[ωB97M-V/SMD//B3LYP-D4 with no outer waters] aqueous [Cu(SO4)(H2O)5], octahedral, doublet, ligand bound by 1 sulfuryl O; ligand, in any protonation state: sulfate: HOMO energy = -9.974 eV, E(LUMO) (may correspond to a diffuse state) = -0.753 eV, implicit-solvent free energy of solvation = -327.4 kJ/mol, electric dipole moment = 27.13 D
[ωB97M-V/SMD//B3LYP-D4 with no outer waters] aqueous [Si(OH)3(H2O)2]⁺, trigonal bipyramidal, singlet: HOMO energy = -11.710 eV, E(LUMO) (may correspond to a diffuse state) = 0.420 eV, implicit-solvent free energy of solvation = -346.3 kJ/mol, μ (center-of-mass origin) = 2.55 D
[ωB97M-V/SMD//B3LYP-D4 with no outer waters] [Co(OH)4(H2O)2]⁻ anion in water, octahedral, singlet: HOMO energy = -9.471 eV, E(LUMO) (may correspond to a diffuse state) = 0.800 eV, implicit-solvent free energy of solvation = -356.6 kJ/mol, μ (center-of-mass origin) = 4.70 D
[ωB97M-V/SMD//B3LYP-D4 with no outer waters] neutral complex [Ce(C6H5O7)(H2O)6] in water, capped square antiprismatic, doublet, ligand bound by 1 alcohol OH and 2 carboxyl O, protonated at coordinated alcohol O; ligand, in any protonation state: citrate: HOMO energy = -8.699 eV, E(LUMO) (may correspond to a diffuse state) = 0.397 eV, implicit-solvent free energy of solvation = -455.9 kJ/mol, electric dipole moment = 34.54 D